Calculated properties

Compound & Symmetry & System & experiment & Method & Remark & Electron affinity [eV] \\
\hline
tetragonal V3O6(AsO4) & P-4m2, tetragonal & (001) facet, top layer 5 O, then V, from the bulk band edges & - & HSE & - & 5.66 \\
trigonal CaCO3(10-10) & P321, trigonal & top layer O, then CaCO, from the bulk band edges & - & HSE & - & 1.23 \\
monoclinic ScV3O9(100) & C2/c, monoclinic & top layer a half-occupied layer of Sc, then O, from the bulk band edges & - & r²SCAN & - & 5.34 \\
tetragonal Ba3GeO5(100) & I4/mcm, tetragonal & top layer Ba, then 2 O, from the bulk band edges & - & HSE & - & -0.45 \\
ErPS & Pnma & (001) surface, ending in 2 S over Er, from the bulk band edges & - & HSE & 4f levels left out & 5.17 \\
ZnAl2O4 spinel(100) & - & top layer a half-occupied layer of Zn, then 2 O, from the bulk band edges & - & HSE & - & 1.33 \\
monoclinic SrCu2(SeO3)2Cl2(001) & P2_1, monoclinic & top layer Cu, then SeO2Cl, from the bulk band edges & - & r²SCAN & - & 5.54 \\
hexagonal LiMg4Ru2H13(0001) & P6_3/mmc, hexagonal & top layer MgH3, then Ru, from the bulk band edges & - & r²SCAN & - & 2.13 \\
CdSb2 & I4122 & (110) surface, ending in half a plane of Cd over 2 Sb, from the bulk band edges & - & r²SCAN+rVV10 & - & 4.33 \\
orthorhombic Ru2Si3(100) & - & top layer Si, then Si and Ru, from the bulk band edges & - & r²SCAN & - & 4.41 \\
orthorhombic Ba2NbWN5(100) & Cmc2_1, orthorhombic & top layer Ba2NbWN5, then Ba2NbWN5, from the bulk band edges & - & HSE & - & 1.80 \\
monoclinic Ge5Si11(112) & Cm, monoclinic & top layer Ge3Si5, then Ge2Si6, from the bulk band edges & - & r²SCAN & - & 4.19 \\
cubic MgCd3Te4(210) & P-43m, cubic & top layer a half-occupied layer of Cd, then a half-occupied layer of Te, Mg (out of MgCd) and 2 Te, from the bulk band edges & - & r²SCAN+rVV10 & - & 3.82 \\
Cu2CdSnTe3Se & Cm & (110) surface, ending in half a plane of Cd over Te, from the bulk band edges & - & r²SCAN+rVV10 & - & 4.71 \\
orthorhombic ZnGaON(110) & Pmc2_1, orthorhombic & top layer ZnGaON, then ZnGaON, from the bulk band edges & - & HSE & - & 4.07 \\
orthorhombic SrLuCuSe3(130) & Cmcm, orthorhombic & top layer Cu, then SrSe, from the bulk band edges & - & r²SCAN & - & 2.76 \\
beta-RuP4 & P-1 & (111) surface, ending in P over P and Ru, from the bulk band edges & - & HSE & - & 3.72 \\
beta-GaSe & P63/mmc & (0001) surface, ending in Se over Ga, from the bulk band edges & GaSe (phase not stated): electron affinity 3.35 eV & r²SCAN+rVV10 & - & 3.84 \\
hexagonal MgCN2(10-11) & P6_3/mmc, hexagonal & top layer a half-occupied layer of Mg, then N, from the bulk band edges & - & HSE & - & 0.24 \\
ZnInVF6 & C2 & (100) surface, ending in half a plane of F over half a plane of F and F, from the bulk band edges & - & HSE & - & 3.58 \\
triclinic RbTiBr3(010) & P-1, triclinic & top layer RbBr, then 2 Br, from the bulk band edges & - & r²SCAN+U+rVV10 & - & 2.00 \\
monoclinic RbCrI3(110) & C2/c, monoclinic & top layer RbI, then Rb, from the bulk band edges & - & HSE & - & 2.90 \\
BaPbSi2O6 & Cmcm & (010) surface, ending in Ba over 4 O, from the bulk band edges & - & HSE & - & 0.07 \\
K2B12F12 & C2/c & (110) surface, ending in 2 F (out of 3 F) over half a plane of K, F (out of 3 F) and 2 B, from the bulk band edges & - & r²SCAN & - & 3.39 \\
melilite-type Pr2Be2GeO7(201) & - & top layer 2 O, then O, from the bulk band edges & - & r²SCAN & 4f levels left out & 1.31 \\
trirutile MgSb2O6(100) & - & top layer 3 O, then MgSb2, from the bulk band edges & - & r²SCAN & - & 6.49 \\
orthorhombic ZnSeO3(001) & Pbca, orthorhombic & top layer O, then Zn, from the bulk band edges & - & HSE & - & 1.95 \\
rock salt CaS(110) & Fm-3m, cubic & top layer CaS, then CaS, from the bulk band edges & - & HSE & - & 2.06 \\
monoclinic CaFe3O(PO4)3(001) & P2_1/m, monoclinic & top layer O, then 3 O, from the bulk band edges & - & HSE & - & 6.01 \\
triclinic C9H11Cd2NO13(001) & P-1, triclinic & top layer H, then 2 H (out of H2O), a half-occupied layer of H, O (out of H2O), O, HO and Cd, from the bulk band edges & - & r²SCAN+rVV10 & - & 3.52 \\
La2NiO3F2 & Cccm & (131) surface, ending in OF over F, from the bulk band edges & - & r²SCAN+U & - & 2.10 \\
monoclinic NaBC6H3F5(001) & P2_1, monoclinic & top layer F, then F and C, from the bulk band edges & - & HSE & - & 2.48 \\